Calculated properties

| formula | symmetry | case | method | result |
|---|---|---|---|---|
| MgPt2Si | I4/mmm | lattice parameters set to MgPt2Ga values | LDA (VWN) | density of states within about 0.2 eV of the Fermi energy 0.712 states/eV per atom; average band velocity magnitude at EF 4.078 10⁵ m/s |
| InGeTe2 | R-3m | +1% strain along [1-100], no Poisson relaxation | DFT (LDA) | density of states within about 0.2 eV of the Fermi energy 0.412 states/eV per atom; average band velocity magnitude at EF 7.636 10⁵ m/s; ΔE vs. the undeformed cell 0.725 meV atom⁻¹; σ_uniaxial (tensile > 0) 0.833 GPa |
| NbNiCo4 | F-43m | - | DFT (LDA) | density of states within about 0.2 eV of the Fermi energy 1.837 states/eV per atom; DOS spin polarization near EF -66.19 %; maximum local spin moment 0.983 μ_B |
| AuPd | I4_1/amd | - | WC | density of states within about 0.2 eV of the Fermi energy 0.728 states/eV per atom |